bare bixbyite In2O3(111), Cl atom (bonded to O of the surface) of reacted Cl2 (split into Cl (on O) and Cl (on In)), coverage 0.56 per nm² by r2SCAN+rVV10 (remark: other products may be lower) → Cl–O(surf) bond length 1.70 Å, height z (z = 0 at the top heavy atom of the adsorbate-free surface) 1.8 Å